Calculated properties

Compound & System & Theory & Remark & Result \\
\hline
free-standing (101) slab of tetragonal (P42/nmc) ZrO$_{2}$ with 6 cation layers & 3.6 × 3.6 × 5.2 Å indexing cell, 2 H$_{2}$O per face, 2 Zr replaced by Gd and 1 missing O per 45 Å² cell, dopants in the middle layers & PBEsol on r2SCAN+rVV10 geometries & not checked against measurements & solution energy relative to bixbyite Gd$_{2}$O$_{3}$ and monoclinic ZrO$_{2}$ -0.173 eV per Gd \\
RhCl(CO)$_{2}$(ads) → RhCl(CO)(ads) + CO(ads) on B-covered Rh(211), initial B coverage 10.3 atoms nm⁻² & surface cell area 1.07 nm² & harmonic transition-state theory on r2SCAN+rVV10//rev-vdW-DF2 & the same calculation in rev-vdW-DF2 missed its lab check on clean surfaces' barriers; the slab's lower magnetic state isn't used; may be too fast, as any rise to the separated fragments isn't counted & log10 of the probability of reaction per surface impingement from the gas at 300 °C 0.0 \\
O-site N dopant at a head-to-tail 90° domain wall on the (101) plane of tetragonal PbTiO$_{3}$ & q = -1, defect at (x, y, z) = (0.5, 0, 0.5) in the nonpolar parent cell, 1 defect/89 Å² of DW & r2SCAN+rVV10 & not checked against measurements; the periodic cell distorts the wall's potential step; uncorrected for its images' field, which can attract the wall & binding energy of the defect to the domain wall, positive for attraction 0.054 eV; magnitude of the energy change of the defect from one domain to the other 0.000 eV \\
adsorbed NbBr$_{5}$ on Si-terminated NbSi$_{2}$(10$\bar{1}$2) carrying 16.9 pre-adsorbed Nb per nm² & surface cell area 1.53 nm² & rev-vdW-DF2 & this method missed its lab check on clean surfaces; the surface itself rearranges; a bond is so stretched that an adsorbate may be little more than its pieces; the layer rearranges into a lower form than its reference; an adsorbed state may be short-lived; it may split as it lands; the layer is metastable & adsorbate binding energy (negative = attractive) -6.65 eV \\